DFT results

DD-PBE0 on HSE06 geometries gives a Li–B defect pair (Li_Ga–B_Ga) in hexagonal GaN (charge -1, spin 1/2, about C1 symmetry, nucleus: Ga with 4 N at 1.94 to 2.00 Å, 3.27 Å from the atom with the most spin) (remark: the sign means little, as η is near 1) a quadrupole coupling eQVzz/h of ⁶⁹Ga of 6.81 MHz.